Computed values

Calculations on KPdH (Cmcm, no. 63) with HSE06 yield a theoretical widest gap near the Fermi level of 1.721 eV and a theoretical gap between filled and empty levels of 1.721 eV. With HSE06, we obtain for O substituting for F (site 4 of 6) in InCrBF6 (P1) (8.33% O) a theoretical widest gap near the Fermi level of 1.213 eV, a theoretical gap between filled and empty levels of 0.727 eV, a net spin moment of the cell of 7 μB and a largest spin moment on one atom of 3.623 μB. Calculations on ScTiPt (P-62m, no. 189) with PBEsol yield a volume of 18.1 Å³/atom. With PBEsol, we obtain for neutral antisite tantalum on the zirconium sublattice in a sheet of Zr2TaSe6 (simulation box of 36 atoms) a density of states within about 0.4 eV of the Fermi level of 0.384 states/eV per atom. With rev-vdW-DF2, we obtain for neutral antisite bismuth on the barium sublattice in Ba2Mg4Sn3Bi (P-4m2, no. 115) (simulation box of 30 atoms) (remark: doubtful) a density of states within about 0.4 eV of the Fermi level of 0.264 states/eV per atom. With PBEsol, we obtain for a neutral antimony-site vacancy in HfZrSbAs (P63mc, no. 186) (simulation box of 32 atoms) a density of states within about 0.4 eV of the Fermi level of 0.394 states/eV per atom. Calculations on CsGaBiH (P3m1, no. 156) with MACE-MPA-0 (machine-learned potential) yield a volume of 30.0 Å³/atom. Calculations on neutral antisite iron on the aluminum sublattice in ordered FeGa0.5Al0.5 (Fm-3m, no. 225) (32-atom host supercell, chemical potentials taken from the elemental phases) with r2SCAN (remark: doubtful) yield a formation energy of -0.37 eV. Calculations on a neutral germanium-site vacancy (site 3 of 3) in Ge5Si2C (Cmm2, no. 35) (32-atom host supercell, chemical potentials taken from the elemental phases) with PBEsol yield a formation energy of 1.40 eV. With r2SCAN, we obtain for Pt2AuAg8 (C2/m, no. 12) a density of states within about 0.4 eV of the Fermi level of 0.306 states/eV per atom. Calculations on the (100) surface of GaAl4AsSb4 (Imm2) (8.6 Å film) with HSE06 yield an electron affinity of 3.93 eV. Calculations on Rb2MnI6 (Fm-3m, no. 225) with r2SCAN yield a lattice constant a of 11.35 Å, a density of 4.490 g/cm³, a mean distance to the nearest neighbour of 3.007 Å and a mean distance from Rb to its 12 nearest neighbours of 4.013 Å. Calculations on bromine replacing selenium (site 3 of 4) in W2RuSe4 (P-1, no. 2) (1 out of 16) with HSE06 yield a theoretical widest gap near the Fermi level of 0.975 eV and a theoretical gap between filled and empty levels of 0.000 eV. With HSE06, we obtain for a neutral oxygen interstitial in In6Ga2N5As3 (P3m1, no. 156) (48-atom host supercell, chemical potentials taken from the elemental phases) (remark: doubtful: it includes the strain energy of another functional's geometry) a formation energy of -2.11 eV. Calculations on cubic Cs2HfBr6(111) (slab thickness = 6.2 Å) with rMS-RPBEl yield an ionization potential of 6.35 eV. With r²SCAN+SOC, we obtain for SrCa2Pd2 (P4/mbm, no. 127) a theoretical band gap of 0.00 eV. Calculations on ordered Cd0.8Zn0.2Te(010) (Cm, no. 8) (slab thickness = 4.5 Å) with PBEsol yield an ionization potential of 5.37 eV. Calculations on Ta4B3Sn (P63/mmc, no. 194) with r2SCAN yield a density of states within about 0.4 eV of the Fermi level of 0.238 states/eV per atom. With r2SCAN, we obtain for a slab model of the (001) surface of VSiO3 (thickness t ≈ 10 Å (ordered-cell indices)) (remark: not the ground state) a magnetic moment of 0.50 μB/atom. With HSE06, we obtain for Ti2Ta(10-11) (P6/mmm, no. 191) (slab thickness = 11.3 Å) (remark: doubtful: it includes the strain energy of another functional's geometry) a surface energy of 2.52 J/m2. With HSE06, we obtain for palladium replacing lithium in hexagonal LiMnBO3 (1 out of 6) (remark: not the ground state; doubtful) a theoretical widest gap near the Fermi level of 2.393 eV, a theoretical gap between filled and empty levels of 2.393 eV, a net spin moment of the cell of 29 μB and a largest spin moment on one atom of 4.574 μB. With PBEsol, we obtain for N substituting for C in Ta3Al2C (P4132) (1 in 4) (remark: doubtful) a substitution energy of -1.43 eV. With PBEsol, we obtain for a neutral Al-on-Au antisite in Au4Al (I4/m) (25-atom cell) a density of states within about 0.4 eV of the Fermi level of 0.268 states/eV per atom. With PBEsol, we obtain for cobalt replacing platinum (12-fold site) in CaPt7Bi2P2 (I4/mmm, no. 139) (1 out of 14) a substitution energy of 1.97 eV. Calculations on Mg substituting for Si in TiSi2 (P3212) (1 in 18) with rMS-RPBEl yield a density of states within about 0.4 eV of the Fermi level of 0.475 states/eV per atom. With r2SCAN, we obtain for a neutral tin-site vacancy (9-fold site) in LaRhSn3 (I4mm, no. 107) (simulation box of 25 atoms) a mean outward shift of the defect site's first shell of neighbours of -0.096 Å and a largest shift of a host atom of 0.174 Å. With HSE06, we obtain for Zr2AlC(11-20) (R-3m, no. 166) (slab thickness = 8.2 Å) a density of states within about 0.2 eV of the Fermi level of 0.505 states/eV per atom. Calculations on arsenic replacing selenium in CeSeH (P63/mmc, no. 194) (1 out of 8) with PBEsol yield a lattice constant a of 3.954 Å, a lattice constant c of 7.709 Å, a mean distance from the doped site to its 12 nearest neighbours of 2.976 Å and a change in volume per atom of -0.637 %. Calculations on PtB(100) (I4/mmm, no. 139) (slab thickness = 9.5 Å) with TM yield a density of states within about 0.2 eV of the Fermi level of 0.308 states/eV per atom. Calculations on La2NiAgZn (P21/m, no. 11) with PET-OMat-S (machine-learned potential) yield a volume of 23.9 Å³/atom. Calculations on TiVAl2 (P4/mmm, no. 123) with rMS-RPBEl yield a density of states within about 0.4 eV of the Fermi level of 0.716 states/eV per atom. With r2SCAN, we obtain for iron replacing palladium (site 2 of 2) in Na2Pd3O4 (Immm, no. 71) (1 out of 12) a net spin moment of the cell of 4 μB and a largest spin moment on one atom of 3.508 μB.